Simulation summary

compound	case	functional	remark	C 1s binding energy (referenced to the vacuum level of the adsorbate-free surface, calibrated to one measured line) [eV]
α-cristobalite SiO2(101) with 4.9 single silanols per nm²	C atom (in a molecule with no bond to the surface; bonded to 3 H and C) of intact adsorbed SiMe3(OEt), coverage 0.61 per nm²	HSE06 ΔSCF on r²SCAN+rVV10 geometries	its lab check passed, but had no case like this	290.50
bare β-Si3N4(0001)	C atom (in C2H5Zn; bonded to 2 H, C and Zn, and to Si of the surface) of reacted ZnEt2 (split into C2H5Zn (on N and Si) and C2H5 (on Si)), coverage 0.67 per nm²	HSE06 ΔSCF on r²SCAN+rVV10 geometries	its lab check passed, but had no case like this; the surface is metastable, as it has a lower form; other products may be lower	290.27